Calculated properties

We ran HSE on ordered SnS₀.₄Se₀.₄Te₀.₂ (space group R3m, no. 160) and found that its calculated Eg^dir is 0.360 eV. We ran LAK on CGe₂ (space group I4₁/amd, no. 141) and found that its mean density of states in a window of roughly ±0.2 eV centred on EF is 0.062 states/eV per atom. We ran vdW-DF-C09 on Co₂N (space group Pnnm, no. 58) and found that its softest optical mode frequency at q = 0 (negative if unstable) is 118.8 cm^-1. We ran HSE on AuMgSc₂ (space group Fm3̄m, no. 225) and found that its elastic stiffness coefficient c44 is 62.39 GPa, its polycrystalline Poisson's ratio ν (Hill average) is 0.270, its longitudinal wave speed cL in a polycrystal is 4.689 km s⁻¹, its transverse elastic wave velocity in the polycrystal is 2.633 km s⁻¹ and its Debye temperature from elastic constants is 318.3 K.